Calculated properties

- Ru(0001)-(2×2) with 0.25 ML of O in hcp sites, Ru atom (bonded to 10 C) of intact adsorbed (benzene)(1,3-cyclohexadiene)ruthenium, coverage 0.99 × 10¹⁴ cm⁻²: PBEsol ΔSCF on r2SCAN+rVV10 geometries (remark: its lab check passed, but had no case like this; less sure for a transition metal in a compound) binding energy Eb of the ruthenium 3d5/2 level with respect to the Fermi energy after calibration to one experimental line 279.86 eV, ΔEB(Ru 3d5/2) relative to the substrate line -0.13 eV